formula	space group	system	functional	remark	result
Mo1 O4 Se1	P2/m	at a pressure of 7.5 GPa	GGA-PBEsol	-	net magnetization 0.0 Bohr magnetons per atom
B1 nickel monocarbide	-	-	AM05	without LO-TO splitting	top zone-centre optical mode 116 1/cm